InGa2AlSb4 [P3m1] by r²SCAN (remark: doubtful: the gap is so narrow that the bands may be inverted) => CBM effective mass 0.05 m_0
CsC [P-62m] by r2SCAN+D4 => wavenumber of the lowest-lying optical phonon at the Brillouin zone centre (negative if imaginary) -49.78 cm-1, average electronic part of the relative permittivity 2.954, polarization-averaged long-wavelength refractive index 1.719, extraordinary minus ordinary refractive index 0.070
SrAgIn [Imm2], -1.5% biaxial strain in the (001) plane by r²SCAN => wavenumber of the lowest-lying optical phonon at the Brillouin zone centre (negative if imaginary) 56.12 cm-1
ordered Zr2Ge0.5Si0.5 [I422], biaxially strained by -4.5% in the (100) plane by HISS => calculated energy gap 0.00 eV